Calculated properties

According to HSE06+D3(BJ), C14H16N2S6 (P-1) (at 4 GPa) has a volume of 9.3 A^3/atom.

According to DFT (r2SCAN), MnFe2Ni (P4/mmm) (-0.8% biaxial strain in the (001) plane) has a net magnetic moment μ of 2.46 μB/atom.

At the DFT (r2SCAN) level, Co4ZnSi3 (R3) ((0001)-plane biaxial strain: -2.4%) shows a volume of 10.7 A^3/atom.

According to MACE-MPA-0 (machine-learned potential), Ga3In2SbN3As3 (P31m) has a lowest ω_opt(Γ) (< 0 if imaginary) of -116.2 cm⁻¹.